First-principles data

Formula; Case; Theory; Remark; Mean Born effective charge of Ca along a [e]; Mean Born effective charge of Ca along b [e]; Mean Born effective charge of Ca along c [e]; Mean Born effective charge of Ti along a [e]; Mean Born effective charge of Ti along b [e]; Mean Born effective charge of Ti along c [e]
perovskite CaTiO3 with 1 Zn and 2 Nb both substituting for Ti per 8 formula units; most stable configuration found, fully relaxed, P1 symmetry, pseudocubic a ≤ b ≤ c; PBEsol on r²SCAN+rVV10 geometries; not checked against measurements; 2.43; 2.48; 2.46; 6.76; 6.70; 6.18